Task: estimate the HISS result for a Mn_{Zr} center in monoclinic ZrO2 [P2_1/c] (N↑ − N↓ equivalent to 4 μB at q = -1 and 5 μB at q = -2) (remark: such values missed their lab check).
Answer: vertical emission energy if radiative (electron capture at charge -1) 1.25 eV and vertical photoionization energy (electron release from charge -2) 4.63 eV

Q: What does HISS give for N on C's site next to a vacancy of C in 4H-SiC [P63mc] (on the hexagonal site of C and the quasi-cubic site of C, net spin 0 μB at charge +3 and 1 μB at charge +2, in a metastable form at charge +2) (remark: the pair isn't bound at some charges; such values missed their lab check)?
A: The vertical emission energy if radiative (electron capture at charge +3) is 1.54 eV, the vertical photoionization energy (electron release from charge +2) is 2.84 eV, the vertical emission energy if radiative (hole capture at charge +2) is 0.84 eV and the vertical photoionization energy (hole release from charge +3) is 2.14 eV.